DFT results

Rh2Ti (space group Cmmm), (010) surface plane, 11.8 Å film by HSE06 => DOS near E_F (about ±0.2 eV) 0.606 states/eV per atom
PRh3Y (space group I4mm), (100) surface plane, 7.9 Å film by vdW-DF-C09 => DOS near E_F (about ±0.2 eV) 0.586 states/eV per atom
GeIrMgRu (space group F-43m) by PBEsol => DOS near E_F (about ±0.2 eV) 0.404 states/eV per atom, average v_F 6.300 10⁵ m/s, Hill shear modulus 96.37 GPa, polycrystalline Young's modulus (Hill) 250.8 GPa, second-order elastic constant C11 346.5 GPa, second-order elastic constant C12 142.0 GPa
Au5In2Sb2 (space group P-3m1), (11-20) surface plane, 8.2 Å film by BEEF-vdW => DOS near E_F (about ±0.2 eV) 0.421 states/eV per atom
Ir2Pt (space group I4/mmm), (100) surface plane, 8.2 Å film by optB88-vdW => DOS near E_F (about ±0.2 eV) 1.330 states/eV per atom
N5Ti2V2Zr (space group I4/mmm), (110) surface plane, 6.4 Å film by PBEsol => DOS near E_F (about ±0.2 eV) 0.557 states/eV per atom, maximum site-projected spin moment 0.640 μ_B
Co3Nb (space group Pmmn) by OFR2 => DOS near E_F (about ±0.2 eV) 1.002 states/eV per atom, spin polarization near E_F -35.61 %, maximum site-projected spin moment 0.789 μ_B
BaZn (space group P63/mmc) by BEEF-vdW => DOS near E_F (about ±0.2 eV) 0.821 states/eV per atom
AuTaW (space group P4/nmm), (100) surface plane, 4.9 Å film by r2SCAN => DOS near E_F (about ±0.2 eV) 0.484 states/eV per atom
Sc2InN (space group Cmcm), (001) surface, 6.7 Å film by r2SCAN => DOS near E_F (about ±0.2 eV) 0.550 states/eV per atom
NbNiSn (space group F-43m) by mBEEF => DOS near E_F (about ±0.2 eV) 1.141 states/eV per atom, average v_F 2.412 10⁵ m/s
N4Nb2TaV (space group P3m1), (11-20) surface plane, 5.8 Å film by PBEsol => DOS near E_F (about ±0.2 eV) 0.525 states/eV per atom, spin polarization near E_F -5.02 %, maximum site-projected spin moment 0.553 μ_B
Mg2Sc2Ir4B (space group I4/mmm), (101) surface, 18.7 Å film by r2SCAN+SOC => DOS near E_F (about ±0.2 eV) 0.240 states/eV per atom
Cu2Sb2Se5 (space group C2/m), ultrathin sheet, 2 layers by r2SCAN+D3(BJ) => DOS near E_F (about ±0.2 eV) 0.537 states/eV per atom
SrAg5In (space group I-4m2), (100) surface, 7.2 Å film by r2SCAN => DOS near E_F (about ±0.2 eV) 0.334 states/eV per atom
MoPt2Ag (space group P4/mmm), (110) surface, 5.9 Å film by HISS+SOC => DOS near E_F (about ±0.2 eV) 0.406 states/eV per atom
Au2HfPd (space group Pmmn), (001) surface plane, 20.0 Å film by r2SCAN+rVV10 => DOS near E_F (about ±0.2 eV) 0.442 states/eV per atom
Pt3Ga (space group I4/mcm) by r2SCAN+SOC => DOS near E_F (about ±0.2 eV) 0.538 states/eV per atom
CoGaRuZr (space group F-43m), (110) surface plane, 6.5 Å film by HSE06 (remark: doubtful) => DOS near E_F (about ±0.2 eV) 0.448 states/eV per atom
HfCoGe (space group Pnma), (001) surface, 14.2 Å film by HISS => DOS near E_F (about ±0.2 eV) 0.425 states/eV per atom
Ba3CaSr3 (space group P63/m), (0001) surface plane, 6.9 Å film by PBEsol => DOS near E_F (about ±0.2 eV) 1.990 states/eV per atom
MgScY2, (110)-oriented slab, about 7 Å thick, with Cd for the outermost Mg by mBEEF => DOS near E_F (about ±0.2 eV) 1.517 states/eV per atom
PtTe2Ti6 (space group P-62m), (10-10) surface plane, 6.2 Å film by HSE06 => DOS near E_F (about ±0.2 eV) 0.923 states/eV per atom
Cr2V3W3 (space group Immm), (010) surface plane, 10.7 Å film by GAM => DOS near E_F (about ±0.2 eV) 0.838 states/eV per atom
Co3Ni6Pd (space group P21/m), (010) surface plane, 3.5 Å film by r2SCAN => DOS near E_F (about ±0.2 eV) 1.063 states/eV per atom, spin polarization near E_F -79.30 %, maximum site-projected spin moment 2.134 μ_B
Al5Cu4Rh, (110)-oriented slab, about 9 Å thick ({310} on the underlying cubic axes), with Co for the outermost Cu by AM05 => DOS near E_F (about ±0.2 eV) 0.484 states/eV per atom
BaSi2 (space group P6/mmm), (10-11) surface, 17.3 Å film by HSE06 => DOS near E_F (about ±0.2 eV) 0.282 states/eV per atom
Al3FeMn2 (space group P4/mmm), (110) surface plane, 8.0 Å film by HLE17 => DOS near E_F (about ±0.2 eV) 0.687 states/eV per atom, spin polarization near E_F -41.10 %, maximum site-projected spin moment 3.597 μ_B
Au3O4 (space group P21/c), (010) surface plane, 13.6 Å film by LDA => DOS near E_F (about ±0.2 eV) 0.614 states/eV per atom
FePt5 (space group P-62m), (10-10) surface, 12.4 Å film by LDA => DOS near E_F (about ±0.2 eV) 1.360 states/eV per atom, spin polarization near E_F -1.72 %, maximum site-projected spin moment 3.106 μ_B
Ag2Al2La (space group I4/mmm), (100) surface plane, 9.0 Å film by r2SCAN => DOS near E_F (about ±0.2 eV) 0.659 states/eV per atom
Zr4TiIn3 (space group I4/mmm), (100) surface, 6.5 Å film by PBEsol => DOS near E_F (about ±0.2 eV) 1.367 states/eV per atom